orthorhombic Th3OsTe2 (Pnma), (013) surface | DFT (r2SCAN) | surface energy σ 0.8 J m⁻²
monoclinic Tb5AsSe5 (C2/m), (010) surface | r²SCAN+rVV10 | surface energy σ 0.7 J m⁻²
wakefieldite (yttrium vanadate), (310) surface | r²SCAN+rVV10 | surface energy σ 1.0 J m⁻²
monoclinic Hf2Se3 (Cc), (31-1) surface | r²SCAN+rVV10 | surface energy σ 0.9 J m⁻²